crystal & space group & measured & method & elastic shear modulus [GPa] & elastic modulus (E) [GPa] & Poisson's ratio & calculated density [g/cm³] & bulk modulus (K) [GPa] & universal anisotropy \\
\hline
InGa2Te3 & C2/m & - & r²SCAN+rVV10 & 13.3 & 33.2 & 0.25 & 5.48 & 19.0 & 3.0 \\
TiW3Fe8 & P3m1, No. 156 & - & r²SCAN & 107 & 272 & 0.27 & 11.2 & 200 & 0.06 \\
Ti2CoIr & P4/mmm, No. 123 & - & r²SCAN & 89.0 & 233 & 0.31 & 10.1 & 202 & 0.22 \\
SrAg2F4 & C2/m & - & r²SCAN & 5.7 & 15.7 & 0.37 & 4.98 & 12.6 & 7.7 \\
ScIr2Zn & P4/mmm, No. 123 & - & r²SCAN & 67.9 & 183 & 0.35 & 13.7 & 199 & 2.1 \\
AgCd2GaSe4 & I-42m, No. 121 & AgCd2GaSe4 (orthorhombic wurtzite superstructure): density = 5.763 g/cm³ (calculated from lattice parameters) & r²SCAN+rVV10 & 15.7 & 43.1 & 0.37 & 5.65 & 56.9 & 1.1 \\
6R-TaS2 & - & TaS2 (phase not stated): density = 6.86 g/cm³ & r²SCAN+rVV10 & 36.3 & 88.5 & 0.22 & 7.00 & 38.7 & 4.5 \\
VWRh2 & P4/mmm & - & r²SCAN & 128 & 333 & 0.31 & 13.1 & 285 & 1.4 \\
CsCuBr3 & C222_1, No. 20 & - & r²SCAN+rVV10 & 11.7 & 28.9 & 0.23 & 4.86 & 17.9 & 0.12 \\
SrMgNiH4 & P2_13, No. 198 & - & r²SCAN & 32.8 & 81.3 & 0.24 & 3.57 & 52.1 & 0.05 \\
K3SnTe3 & P2_1/c, No. 14 & K3SnTe3 (monoclinic): density = 3.66 g/cm³ (X-ray density) & r²SCAN+rVV10 & 9.0 & 22.7 & 0.26 & 3.71 & 15.6 & 0.20 \\
MgIr2Sn2 & Pmmn, No. 59 & - & r²SCAN & 57.7 & 152 & 0.32 & 11.4 & 139 & 0.31 \\
C8H14CuN4O6 & P2_1, No. 4 & - & r²SCAN+rVV10 & 8.5 & 22.7 & 0.33 & 1.96 & 19.8 & 4.2 \\
C14H16 & P-1, No. 2 & - & r²SCAN+rVV10 & 6.4 & 16.2 & 0.26 & 1.26 & 11.0 & 1.9 \\
Ni8Pt & I4/mmm, No. 139 & - & r²SCAN & 104 & 270 & 0.30 & 11 & 224 & 0.62 \\
BaRu2O6 & P-31m & - & r²SCAN & 37.6 & 100 & 0.33 & 5.38 & 90.4 & 1.2 \\